First-principles data

Ba5SSe4 [Immm]
functional: AM05
hole eff. mass (directional harmonic avg.): 0.510 m₀

yttrium aluminum gallium oxide (Y2AlGaO6) [P21/c]
functional: DFT (LDA)
hole eff. mass (directional harmonic avg.): 1.147 m₀

indium gallium aluminum nitride (InGaAl3N5) [Imm2]
functional: DFT-PBEsol
remark: doubtful
hole eff. mass (directional harmonic avg.): 0.640 m₀

lithium niobium osmium silicide (LiNbOsSi) [F-43m]
functional: DFT (r2SCAN)
hole eff. mass (directional harmonic avg.): 0.471 m₀